DFT results

At the r²SCAN level, Sr₂Pt₆SiP [R3̄m] shows a formation energy of -0.91 eV per atom.